Calculated properties

Compound, Symmetry, System, Functional, Remark, Distance between the Ru-Si neighbours that the load stretches most (at 35% shear strain) [Å]
ruthenium monosilicide, "Pm-3m, No. 221", "under (110)[001] shear, all other stress components relaxed", DFT (r2SCAN), past the first instability in r2SCAN, 3.168